Computed values

sinoite (disilicon dinitride oxide), oxygen-on-nitrogen antisite, charge -2, spin 1/2, about C1 symmetry, nucleus: Si with 2 O at 1.71 to 1.75 Å and 2 N at 1.75 to 1.81 Å, 2.83 Å from the atom with the most spin / PBEsol on HSE06 geometries (remark: this charge is never the stable one; the isotropic part lacks core polarization) / isotropic hyperfine interaction with the ²⁹Si nucleus: -327 MHz / anisotropic HF interaction constant b for ²⁹Si (defined by A∥ = a + 2b): -18.0 MHz